Simulation summary

gaseous SiH3F, name: fluorosilane by G0W0@ωB97X-D3(BJ)//ωB97X-D3(BJ) (remark: not checked against measurements) => vertical ionization energy from occupied level 5 (counted from the HOMO, degenerate levels as one) 37.3 eV